With r²SCAN, we obtain for Hf4Au4InGa3 (P-43m, cubic) (at 3 GPa) a V/N of 20.2 Å³/atom.